Formula, Space group, System, Functional, Remark, Result
the gas-phase dissociation PdO⁻ → Pd⁻ + O, -, -, ωB97M-V//ωB97X-D3(BJ), "not checked against measurements; unsure, as CCSD(T) disagrees", ΔE_diss(0 K) 3.35 eV
rutile SnO2, P42/mnm, interstitial Co, DD-RSH-CAM, a lower state may be missing; this method missed its lab check on levels, FWHM at 300 K of the luminescence from electron capture by a centre of charge +3 0.69 eV
gaseous MnCl2⁺, -, "quintet, cation of: manganese dichloride", r2SCAN-D4//ωB97X-D3(BJ), -, electronic energy of the septet state with respect to the quintet state 0.86 eV
(101) face of alpha-cristobalite SiO2 carrying 4.9 hydroxyls per square nanometre as single silanols, -, "C atom (in C4H12N2Sn; bonded to 3 H and N; C-N 1.44 Å) of the adsorbed product of the step O-Sn(NMe2)3* + H → O-Sn(NMe2)2* + HNMe2 (earlier: Sn(NMe2)4 binds at O-H and loses NMe2 as HNMe2), adsorbed at an areal density of 0.61/nm²", HSE06 ΔSCF on r2SCAN+rVV10 geometries, "its lab check passed, but had no case like this; the product may have lower forms", "C 1s core ionization energy (relative to the vacuum level of the surface with no adsorbate, calibrated using one experimental peak) 291.56 eV"